DFT (PBE) predicts that MgZrN₂ (I4₁/amd, no. 141) has an enthalpy of formation of -1.4 eV/atom.